Calculated properties

formula	space group	functional	result
Cu3SbS2	C2/m	DFT (r2SCAN)	electrons per atom (filled shells, S 3p) 4.9; band centre from the Fermi level (filled shells, S 3p) -3.94 eV
Co10YLa	Pmmm	DFT (r2SCAN)	electrons per atom (filled shells, La 5d) 2.6; band centre from the Fermi level (filled shells, La 5d) -2.83 eV; electrons per atom (filled shells, La 4f) 0.2; band centre from the Fermi level (filled shells, La 4f) -1.85 eV; electrons per atom (filled shells, Y 4d) 2.3; band centre from the Fermi level (filled shells, Y 4d) -2.91 eV